DFT results

| Crystal | Case | Method | Remark | Fermi level above the amorphous In3GaZn2O8 VBM at which charge states +1 and 0 have equal formation energy [eV] |
|---|---|---|---|---|
| substitutional In on an Hf site near the amorphous HfO2/amorphous In3GaZn2O8 interface | a-HfO2 side, 1.2 Å from interface 2, site with 6 O nearest neighbors | TASK | one site in one model; a metastable level in HSE06; involves a charge at which the stack's own anions bond to each other; the same calculation in HSE06 missed its lab check | 0.39 |